Computed values

GaSiSe3 [P-31m, trigonal] by r2SCAN+rVV10 → V_zz at the Se nucleus 18.4 ×10²¹ V/m², Se-site field-gradient asymmetry parameter 0.25
Ba2CmMoO6 [P-1, triclinic] by r2SCAN+U → V_zz at the Ba nucleus 4.19 ×10²¹ V/m², Ba-site field-gradient asymmetry parameter 0.95, absolute value of eQV_zz/h at the barium nucleus 23.9 MHz, highest NQR transition frequency for Ba 13.6 MHz, V_zz at the Mo nucleus 6.58 ×10²¹ V/m², Mo-site field-gradient asymmetry parameter 0.16
Ca2Pd3Si5 [Ibam, orthorhombic] by r2SCAN meta-GGA → V_zz at the Ca nucleus 1.01 ×10²¹ V/m², Ca-site field-gradient asymmetry parameter 0.10, absolute value of eQV_zz/h at the calcium nucleus 0.999 MHz, highest NQR transition frequency for Ca 0.214 MHz
Y2ScIn2 [P4/mbm, tetragonal] by r2SCAN meta-GGA → V_zz at the Y nucleus 2.52 ×10²¹ V/m², Y-site field-gradient asymmetry parameter 0.85, V_zz at the Sc nucleus 3.03 ×10²¹ V/m², Sc-site field-gradient asymmetry parameter 0.00, absolute value of eQV_zz/h at the scandium nucleus 16.1 MHz, highest NQR transition frequency for Sc 3.46 MHz
Er2Mo2C3 [C2/m] by r2SCAN meta-GGA → V_zz at the Mo nucleus -18.0 ×10²¹ V/m², Mo-site field-gradient asymmetry parameter 0.35, absolute value of eQV_zz/h at the molybdenum nucleus 9.58 MHz, highest NQR transition frequency for Mo 2.81 MHz
MgRh2Si [P4/mmm, tetragonal] by r2SCAN meta-GGA → V_zz at the Si nucleus -1.88 ×10²¹ V/m², Si-site field-gradient asymmetry parameter 0.00
BaAu2Sn [R-3m, rhombohedral] by r2SCAN meta-GGA → V_zz at the Ba nucleus -6.11 ×10²¹ V/m², Ba-site field-gradient asymmetry parameter 0.00, absolute value of eQV_zz/h at the barium nucleus 34.9 MHz, highest NQR transition frequency for Ba 17.4 MHz, V_zz at the Sn nucleus -6.89 ×10²¹ V/m², Sn-site field-gradient asymmetry parameter 0.00
Ag3WO3F3 [R3, rhombohedral] by r2SCAN meta-GGA → V_zz at the W nucleus 21.1 ×10²¹ V/m², W-site field-gradient asymmetry parameter 0.00, V_zz at the O nucleus 0.51 ×10²¹ V/m², O-site field-gradient asymmetry parameter 0.99, absolute value of eQV_zz/h at the oxygen nucleus 0.317 MHz, highest NQR transition frequency for O 0.084 MHz
FeRuRh2 [I4/mmm, tetragonal] by r2SCAN meta-GGA → V_zz at the Rh nucleus 1.21 ×10²¹ V/m², Rh-site field-gradient asymmetry parameter 0.64
ScTiIr [P-62m] by r2SCAN meta-GGA → V_zz at the Sc nucleus 1.62 ×10²¹ V/m², Sc-site field-gradient asymmetry parameter 0.51, absolute value of eQV_zz/h at the scandium nucleus 8.62 MHz, highest NQR transition frequency for Sc 1.80 MHz, V_zz at the Ti nucleus -2.76 ×10²¹ V/m², Ti-site field-gradient asymmetry parameter 0.07
CaAlO(BO3) [Ccc2] by r2SCAN meta-GGA → V_zz at the Ca nucleus -2.91 ×10²¹ V/m², Ca-site field-gradient asymmetry parameter 0.98, absolute value of eQV_zz/h at the calcium nucleus 2.87 MHz, highest NQR transition frequency for Ca 0.552 MHz, V_zz at the Al nucleus -1.63 ×10²¹ V/m², Al-site field-gradient asymmetry parameter 0.47
LiSrSeCl [R-3m] by r2SCAN+rVV10 → V_zz at the Li nucleus -0.01 ×10²¹ V/m², Li-site field-gradient asymmetry parameter 0.00, absolute value of eQV_zz/h at the lithium nucleus 0.0095 MHz, highest NQR transition frequency for Li 0.0048 MHz, V_zz at the Sr nucleus 2.34 ×10²¹ V/m², Sr-site field-gradient asymmetry parameter 0.00
Na2IrAgH6 [P-3m1] by r2SCAN meta-GGA → V_zz at the Na nucleus 1.35 ×10²¹ V/m², Na-site field-gradient asymmetry parameter 0.00, absolute value of eQV_zz/h at the sodium nucleus 3.40 MHz, highest NQR transition frequency for Na 1.70 MHz, V_zz at the Ag nucleus -22.2 ×10²¹ V/m², Ag-site field-gradient asymmetry parameter 0.00
Ca2RuCu3Ge4 [P-4m2, tetragonal] by r2SCAN meta-GGA → V_zz at the Ca nucleus -0.52 ×10²¹ V/m², Ca-site field-gradient asymmetry parameter 0.28, absolute value of eQV_zz/h at the calcium nucleus 0.512 MHz, highest NQR transition frequency for Ca 0.109 MHz, V_zz at the Ru nucleus -4.55 ×10²¹ V/m², Ru-site field-gradient asymmetry parameter 0.00
Y2NiRhB2N2 [P-4m2, tetragonal] by r2SCAN meta-GGA → V_zz at the Rh nucleus 8.13 ×10²¹ V/m², Rh-site field-gradient asymmetry parameter 0.00, V_zz at the B nucleus -1.22 ×10²¹ V/m², B-site field-gradient asymmetry parameter 0.35, absolute value of eQV_zz/h at the boron nucleus 1.20 MHz, highest NQR transition frequency for B 0.611 MHz
CaZnAsCl [R-3m, rhombohedral] by r2SCAN+rVV10 → V_zz at the Cl nucleus -1.79 ×10²¹ V/m², Cl-site field-gradient asymmetry parameter 0.00, absolute value of eQV_zz/h at the chlorine nucleus 3.54 MHz, highest NQR transition frequency for Cl 1.77 MHz